DFT results

CaCu5-type lanthanum pentanickel, -1.6% (0001) biaxial strain | PET-OMat-S (machine-learned potential) | E_strain: 5.515 meV/atom | avg. in-plane stress (+ = tension): -3.998 GPa